Q: What does PBEsol + non-self-consistent spin-orbit coupling on rescaled r2SCAN geometries give for a freestanding 0.74-nm-diameter nanowire oriented along the [010] direction of iridium monosilicide in Pnma, No. 62 (10 atoms per unit cell, composition Ir5Si5, T = 300 K, transport along the wire axis) (remark: not checked against measurements; functionals differ widely on its moments; its moments gain little, and may vanish with more k-points)?
A: The ballistic conductance (Fermi level shifted by -0.2 eV) is 2.98 G₀, the ballistic conductance (Fermi level shifted by -0.1 eV) is 3.70 G₀, the ballistic conductance (Fermi level shifted by +0.1 eV) is 4.03 G₀ and the ballistic conductance (Fermi level shifted by +0.2 eV) is 3.93 G₀.

Task: estimate the r2SCAN on HSE06 geometries result for the Cl-vacancy pair (Cl_C–V_Si) in 4H-silicon carbide (4H polytype, charge 0, spin 1/2, on the hexagonal site of C and the quasi-cubic site of Si, about C1 symmetry, nucleus: C with 4 Si at 1.88 to 1.90 Å, 2.91 Å from the atom with the most spin).
Answer: net spin on the atom (in its Voronoi cell) 0.054 electrons

Task: estimate the r2SCAN-D4/SMD//B3LYP-D4 result for the transformation of H2O plus Ge(OH)3(SiH3) into Ge(OH)4 plus SiH4 under aqueous conditions (undissociated species, c = 1 mol/L, pure H2O as implicit solvent only) (remark: checked against only a few measurements).
Answer: Gibbs energy of reaction at 25 °C -29.5 kJ/mol

Q: What does DD-PBE0 give for substitutional N at the O site in a-InGaZnO with In:Ga:Zn = 1:3:2 (O site originally coordinated by Ga (1.84 Å), Zn (1.89 Å) and In (2.16 Å)) (remark: a learned potential made the glass; not checked against measurements, and a related check on crystals missed; a single hole may be bound too weakly; one site in one model; may include the glass's own relaxation)?
A: The transition level below conduction band (+1/0) is 2.00 eV, the transition level below conduction band (0/-1) is 1.18 eV, the transition level above valence band (+1/0) is 1.92 eV and the transition level above valence band (0/-1) is 2.74 eV.

Q: What does r2SCAN + harmonic transition-state theory give for F migration by the interstitial mechanism in TiSi in Pnma (in the fastest direction, along [010], under 1 bar each of HF and H2, as if the solution stayed dilute and no compound formed) (remark: not checked against measurements)?
A: The log10 of the permeability in atoms/(m s) (100 °C) is -23.1, the log10 of the permeability in atoms/(m s) (400 °C) is -5.0 and the log10 of the permeability in atoms/(m s) (800 °C) is 3.4.

Task: estimate the DFT (LDA) result for wz-AlN:Ca,Hf with 4.17% Ca and 4.17% Hf as percentages of all cation sites (fully relaxed, one Al44Ca2Hf2N48 SQS, lowest unconstrained polarization switching pathway found for 48 f.u.) (remark: not checked against measurements).
Answer: switching barrier 80.5 meV per formula unit

Q: What does r2SCAN ΔSCF on r2SCAN+rVV10 geometries give for a surface Ru atom (bonded to 6 Al and 4 Ru, and to O of the adsorbate; 0.1 Å above the adsorbate-free surface's top heavy atom) beside intact adsorbed WOCl4 on bare RuAl(110) surface (surface coverage 1.00 nm⁻²) (remark: its lab check passed, but had no case like this; its calibration, in a metal, may not carry over; at best metastable, as a reacted form is lower)?
A: The core-level Ru 3d5/2 binding energy (from the Fermi level, calibrated to one measured line) is 278.70 eV.

Q: What does r2SCAN+rVV10 give for a slab model of the orthorhombic Pca21 Hf0.5Zr0.5O2 (001) surface (free-standing, 6 cation layers) (polar axis: c, cation order: alternating Hf/Zr planes, substitution: 2 F for one O, substitutions per face: 2 per 26 Å² cell, face labels: by as-cut polarization) (remark: not checked against measurements; the film left that phase as it relaxed, and what it became depends on the search)?
A: The excess stress per face along the cell's 5.04 Å edge (positive if tensile) is -5.81 N/m, the excess stress per face perpendicular to the cell's 5.04 Å edge (positive if tensile) is -6.01 N/m and the magnitude of the shear excess stress per face along the cell's 5.04 Å edge is 0.01 N/m.